formula & space group & system & method & remark & result \\
\hline
tetragonal Cu$_{4}$PtAl$_{5}$ & P4/mmm & - & EAM (force field) & doubtful: it relaxed to a cell whose proportions differ from the given one's by over 8%; without LO-TO splitting & ω$_{max}$(Γ) 297 cm⁻¹ \\
tetragonal Rb$_{2}$SeBr$_{4}$ & I4/mmm & +1% biaxial strain in the (110) plane & PBEsol & - & theoretical E$_{g}$ (direct) 1.860 eV \\